{"compound": "ScTaO4", "space_group": "Pnc2", "method": "r2SCAN", "largest Pockels coefficient [pm/V]": 7.20, "largest n3r [pm/V]": 71.8, "largest n3r over the permittivity along the field [pm/V]": 3.18}
{"compound": "Na2PtSe2", "space_group": "Cmc21, No. 36", "system": "temp. 300 K", "method": "r2SCAN", "cubic forces at classical thermal displacements percent of harmonic": 23, "four phonon percent of heat carrying phonons scattering": 16, "tunnelling percent of conductivity": 8}
{"compound": "Sr4SbAsO", "space_group": "I4mm", "method": "r2SCAN+rVV10", "mean on site force constant (Sr) [N/m]": 79, "mean on site force constant (Sb) [N/m]": 70, "mean on site force constant (As) [N/m]": 65, "mean on site force constant (O) [N/m]": 107}
{"compound": "lead tetraborate", "space_group": "Pmn21, No. 31", "system": "temp. 300 K", "method": "r2SCAN", "median free path (heat carriers) [nm]": 12, "median speed (heat carriers) [km/s]": 3.0, "median lifetime (heat carriers) [ps]": 3.5}
{"compound": "SrZrGeO5", "space_group": "C2/c, No. 15", "system": "conduction electrons", "method": "HSE06 + spin-orbit coupling", "Seebeck coefficient at 600 K (doping 1e+18 per cm³) [μV/K]": -500, "Seebeck coefficient at 600 K (doping 1e+19 per cm³) [μV/K]": -305, "Seebeck coefficient at 600 K (doping 1e+20 per cm³) [μV/K]": -130}
{"compound": "shannonite (dilead oxycarbonate)", "system": "conduction electrons", "method": "HSE06 + spin-orbit coupling", "Seebeck coefficient at 900 K (doping 1e+18 per cm³) [μV/K]": -738, "Seebeck coefficient at 900 K (doping 1e+19 per cm³) [μV/K]": -540, "Seebeck coefficient at 900 K (doping 1e+20 per cm³) [μV/K]": -342, "Seebeck coefficient at 900 K (doping 1e+21 per cm³) [μV/K]": -150}
{"compound": "Tl2Mn(SO4)2·6H2O", "space_group": "P21/c", "method": "HSE06", "electronic permittivity": 2.58, "refractive index": 1.61, "birefringence": 0.019, "reflectance below the gap": 0.054, "electronic polarisability [Å³ per formula unit]": 27.5, "experiment": "refractive index 1.6096 (single crystal, at 486.1 nm, middle principal value), size of the birefringence 0.0223 (monoclinic Tutton's salt, single crystal, at 589 nm)"}
{"compound": "MgNi2O4", "space_group": "I41/amd, No. 141", "method": "r2SCAN+U", "rms displacement along one axis at 298 K (Mg) [Å]": 0.072, "rms displacement along one axis at 298 K (Ni) [Å]": 0.059, "rms displacement along one axis at 298 K (O) [Å]": 0.073}
{"compound": "Sr2CaMgSe4", "space_group": "P2/m", "method": "r2SCAN+rVV10 and r2SCAN", "strongest infrared line [cm-1]": 137, "strongest infrared line's intensity [km/mol]": 425, "total infrared intensity [km/mol]": 2336, "highest polar longitudinal frequency [cm-1]": 272}
{"compound": "marcasite-type ruthenium ditelluride", "space_group": "Pnnm, No. 58", "method": "r2SCAN", "vibrational free energy (50 K) [meV/atom]": 30, "vibrational free energy (100 K) [meV/atom]": 27, "vibrational free energy (200 K) [meV/atom]": 9, "vibrational free energy (298 K) [meV/atom]": -20, "vibrational free energy (600 K) [meV/atom]": -152, "vibrational free energy (1000 K) [meV/atom]": -387}
{"compound": "Ca2Mg2As2O", "space_group": "I4/mmm, No. 139", "method": "r2SCAN + spin-orbit coupling", "undoped Seebeck coefficient (900 K) [μV/K]": -375}
{"compound": "Er3Cu3Sb4", "space_group": "I-43d, No. 220", "system": "temp. 600 K", "method": "r2SCAN", "frequency below which heat is carried (50%) [cm-1]": 31, "frequency below which heat is carried (90%) [cm-1]": 107}
{"compound": "CaCu2S2", "space_group": "P-3m1, No. 164", "method": "r2SCAN", "band edge's slope at 300 K (conduction edge at a fixed lattice) [meV/K]": -0.01, "band edge's zero point shift (conduction edge at a fixed lattice) [meV]": -31, "band edge's shift at 300 K (conduction edge at a fixed lattice) [meV]": -23}
{"compound": "Lu3TaO7", "space_group": "C2221", "system": "holes", "method": "r2SCAN + spin-orbit coupling", "Seebeck coefficient at 900 K (doping 1e+18 per cm³) [μV/K]": 791, "Seebeck coefficient at 900 K (doping 1e+19 per cm³) [μV/K]": 592, "Seebeck coefficient at 900 K (doping 1e+20 per cm³) [μV/K]": 395, "Seebeck coefficient at 900 K (doping 1e+21 per cm³) [μV/K]": 204}
{"compound": "natroxalate (sodium oxalate)", "method": "r2SCAN", "isochoric specific heat at 298 K [J/(g K)]": 0.983}
{"compound": "sodium aluminum hexahydride", "space_group": "P21/c, No. 14", "system": "conduction electrons", "method": "HSE06 + spin-orbit coupling", "Seebeck coefficient at 900 K (doping 1e+18 per cm³) [μV/K]": -532, "Seebeck coefficient at 900 K (doping 1e+19 per cm³) [μV/K]": -335, "Seebeck coefficient at 900 K (doping 1e+20 per cm³) [μV/K]": -158}
{"compound": "SrCa2PN", "space_group": "P4/mmm", "system": "holes", "method": "r2SCAN + spin-orbit coupling", "remark": "The undoped crystal's own electrons and holes change the coefficient by 10 μV/K or more up to 10¹⁸ per cm³ at 900 K, and the second set's often at heavier doping and lower temperature too. Those values hang on the gap, and on giving electrons and holes the same relaxation time. r2SCAN usually makes a gap too narrow. HSE06 gives these bands a gap of 1.17 eV", "Seebeck coefficient at 900 K (doping 1e+18 per cm³) [μV/K]": 359, "Seebeck coefficient at 900 K (doping 1e+19 per cm³) [μV/K]": 375, "Seebeck coefficient at 900 K (doping 1e+20 per cm³) [μV/K]": 210, "Seebeck coefficient at 900 K (doping 1e+21 per cm³) [μV/K]": 101}
{"compound": "BaLa2ZnO5", "space_group": "I4/mcm, No. 140", "system": "p-type carriers", "method": "HSE06 + spin-orbit coupling", "Seebeck coefficient at 300 K (doping 1e+18 per cm³) [μV/K]": 526, "Seebeck coefficient at 300 K (doping 1e+19 per cm³) [μV/K]": 332, "Seebeck coefficient at 300 K (doping 1e+20 per cm³) [μV/K]": 170, "Seebeck coefficient at 300 K (doping 1e+21 per cm³) [μV/K]": 71}
{"compound": "Ca3Lu4O9", "space_group": "R3, No. 146", "method": "r2SCAN", "vibrational free energy (50 K) [meV/atom]": 54, "vibrational free energy (100 K) [meV/atom]": 52, "vibrational free energy (200 K) [meV/atom]": 41, "vibrational free energy (298 K) [meV/atom]": 21, "vibrational free energy (600 K) [meV/atom]": -79, "vibrational free energy (1000 K) [meV/atom]": -268}
{"compound": "NbNiGa", "space_group": "F-43m, No. 216", "system": "temp. 300 K", "method": "r2SCAN", "lattice thermal conductivity [W/(m K)]": 29, "isotopically pure lattice thermal conductivity [W/(m K)]": 31, "lattice thermal conductivity in 100 nm grains [W/(m K)]": 17, "lattice thermal diffusivity [mm²/s]": 12, "isochoric heat capacity [MJ/(m³ K)]": 2.45, "heat capacity weighted anharmonic linewidth percent of frequency": 0.47}
{"compound": "Mn4RhS8", "space_group": "C2/m, No. 12", "system": "temp. 300 K", "method": "r2SCAN", "lattice thermal conductivity (a) [W/(m K)]": 5.2, "lattice thermal conductivity (b) [W/(m K)]": 6.6, "lattice thermal conductivity (c) [W/(m K)]": 5.3}
{"compound": "Rh(SO4)F", "space_group": "P-1, No. 2", "method": "r2SCAN", "mean on site force constant (Rh) [N/m]": 514, "mean on site force constant (S) [N/m]": 1135, "mean on site force constant (O) [N/m]": 376, "mean on site force constant (F) [N/m]": 176}
{"compound": "Ag2MgSiSe3S", "space_group": "Cm, No. 8", "method": "r2SCAN", "largest longitudinal e [C/m²]": 0.30, "largest longitudinal d [pC/N]": 7.5, "largest shear d [pC/N]": 13.6, "size of hydrostatic d [pC/N]": 0.6, "largest longitudinal g [mV m/N]": 95.5, "largest thickness coupling k2 [%]": 1.5}
{"compound": "Cs2LiPO4", "space_group": "Cmc21", "system": "at 300 K", "method": "r2SCAN", "frequency below which heat is carried (50%) [cm-1]": 33, "frequency below which heat is carried (90%) [cm-1]": 143}